{"compound": "Fe2NiAsTe2", "space_group": "#6", "method": "r²SCAN", "bulk elastic modulus [GPa]": 21}
{"compound": "IrTi4Se8", "space_group": "#164", "method": "r²SCAN", "bulk elastic modulus [GPa]": 71}